## wurtzite-structure AlN containing 16.7 at.% magnesium and 16.7 at.% titanium relative to total cations, (0001) thin film under +2% biaxial strain, one quasirandom Al32Mg8Ti8N48 supercell
LDA results
remark: the same calculation in r2SCAN+rVV10 missed its lab check
optical dielectric constant normal to the c-axis: 5.41
ε∞ parallel to c: 5.84

## O vacancy in amorphous In–Zn–O with a cation ratio In:Zn of 1:5
HSE06 (relaxed in HSE06) + transition-state theory with r2SCAN prefactors results
remark: a learned potential made the glass; not checked against measurements
sample-to-sample σ of the diffusion activation energy Ea(D), charge +2, temperature range 100–400 °C: 0.26 eV

## N interstitial at the coincidence-lattice interface between C54 TiSi2(001) and Ti-terminated TiN(111), 1.38 nm² per solute atom, 7:19 coincidence of surface unit cells, 4.2° in-plane rotation, strain in TiN of -3.1% and -3.6%, a-axis shortest and c-axis longest
r2SCAN results
remark: not checked against measurements; an idealized interface, with no sites tried inside the TiN; may not be fully relaxed; the host has moments that may be an artifact; the interface was relaxed in a higher electronic state
minimum segregation energy over all sites, referenced to an interstitial site in bulk TiSi2 (negative = attractive): -2.36 eV

## stack of MoSe2, MoSe2 and WSe2 (bottom to top) in AbA BcB CbC stacking, site order bottom to top, uppercase = anion, coherently strained layers
r2SCAN+rVV10 results
remark: not checked against measurements
layer-projected weight of the conduction band minimum (CBM) on layer 2 from the bottom: 48 %
layer-projected weight of the conduction band minimum (CBM) on layer 3 from the bottom: 8 %

## amorphous InGaZnO4 (cooled at 270 K/ps), O atom (bonded to 1 In and 2 Ga; 3.38 Å from the defect) at interstitial H (charge -1; as a hydroxyl; nearest metals Ga at 2.3 Å, Ga at 2.8 Å, In at 3.3 Å, In at 3.3 Å and In at 3.6 Å)
r2SCAN results
remark: such values missed their lab check; a learned potential made the glass; metals trap two of the electrons, and in HSE06 such forms are almost never as stable as charge +1
¹⁷O quadrupole coupling constant (C_Q): 5.97 MHz
quadrupole asymmetry parameter η: 0.39

## VF2 (P42/mnm)
r2SCAN+rVV10//rev-vdW-DF2 results
remark: not checked against measurements; has imaginary modes; open d shells are described poorly without a U
Gibbs energy of formation, harmonic approximation, 200 °C, F2 pressure 1 bar, from solid V: -2.798 eV per atom
Gibbs energy of formation, harmonic approximation, 300 °C, F2 pressure 1 bar, from solid V: -2.744 eV per atom
Gibbs energy of formation, harmonic approximation, 400 °C, F2 pressure 1 bar, from solid V: -2.690 eV per atom

## ZnF2(110) surface, ligand transfer F* + Hhfac → hfac* + HF, which hands hfac to a top Zn atom (originally bonded to 5 F), 1.65 nm² surface cell
RPBE//r2SCAN+rVV10 results
remark: r2SCAN+rVV10 missed its lab check on barriers; a lower path may exist; no saddle was found; the product has a lower form
activation energy Ea, referenced to the adsorbed state: 0.59 eV
overall energy barrier, desorption included (largest energy rise from any state to any later state): 1.02 eV

## α-Al2O3, Si–vacancy defect pair (Si_Al–v_Al), charge 0, spin 1, about C1 symmetry, nucleus: Al with 6 O at 1.82 to 2.00 Å, 1.94 Å from the atom with the most spin
r2SCAN on HSE06 geometries results
remark: the isotropic part lacks core polarization
a_iso(²⁷Al): -10.4 MHz
²⁷Al anisotropic hyperfine constant b (A∥ = a + 2b): 0.50 MHz